| Formula | Space group | Case | Theory | Remark | E_surf [J m-2] |
|---|---|---|---|---|---|
| NiCuAl(110) | I4mm, No. 107 | 8.2 Å thick film | MACE-MPA-0 (machine-learned potential) | - | 1.40 |
| Ca3VN3(001) | Cmcm, No. 63 | 12.5 Å thick film | PBEsol+U | doubtful: it includes the strain energy of another functional's geometry | 0.94 |
| Sc3PTe | P21/m | (010) surface, 5.8 Å film | hybrid DFT (HSE06) | doubtful: it includes the strain energy of another functional's geometry | 1.29 |
| CdHgSSe(100) | Pmn21, No. 31 | 10.6 Å thick film | hybrid DFT (HSE06) | - | 0.21 |
| Pt2Ag3(10-11) | R-3m, No. 166 | 4.8 Å thick film | optB88-vdW | doubtful: it includes the strain energy of another functional's geometry | 1.53 |
| Ni3AgSn2Bi(010) | Cm, No. 8 | 10.4 Å thick film | DFT (r2SCAN) | - | 0.94 |
| Ca2Cu2Sn(010) | C2/c, No. 15 | 11.2 Å thick film | DFT (r2SCAN) | - | 0.86 |
| SrAg3Ga(100) | I4mm, No. 107 | 9.4 Å thick film | DFT (PBEsol) | - | 0.82 |